First-principles data

formula & space group & system & functional & work function [eV] \\
\hline
half-Heusler LiInSn (110) surface & - & - & DFT (r2SCAN) & 3.78 \\
YGaSn$_2$ (001) surface & Cmcm & - & DFT (r2SCAN) & 4.05 \\
La$_2$CuGa$_3$ (20$\bar{2}$1) surface & P6/mmm & - & DFT (r2SCAN) & 3.53 \\
Li$_2$Ni$_3$Al$_2$ (001) surface & I4/mmm & nonmagnetic calculation & DFT (r2SCAN) & 2.65 \\
Co$_2$Rh (310) surface & Cmcm & - & DFT (r2SCAN) & 4.72 \\
LaNi$_2$SbP (101) surface & P4/nmm & nonmagnetic calculation & DFT (r2SCAN) & 3.04 \\
BaIrO$_2$ (110) surface & Cmcm & - & DFT (r2SCAN) & 1.95 \\
TaGe (100) surface & P2$_1$3 & - & DFT (r2SCAN) & 4.22 \\
V$_6$GeSi (211) surface & Pm$\bar{3}$ & - & DFT (r2SCAN) & 3.99 \\
WOs$_3$Ir$_3$ (12$\bar{3}$0) surface & P6$_3$/m & - & DFT (r2SCAN) & 5.11 \\
HfTa3Si2 & Cmmm & (111) surface & DFT (r2SCAN) & 3.71 \\
KW$_3$Te$_3$ (11$\bar{2}$3) surface & R$\bar{3}$ & - & r2SCAN+rVV10 & 4.16 \\
Ti4WC4N & Cmcm & (101) surface & DFT (r2SCAN) & 3.90 \\
Hf5NiSb3 & P63/mcm & (0001) surface, no spin & DFT (r2SCAN) & 3.44 \\
Zr2Co5GeB2 & P4/mbm & (110) surface & DFT (r2SCAN) & 4.21 \\
CaThSi$_2$ (001) surface & C2/c & - & DFT (r2SCAN) & 2.37 \\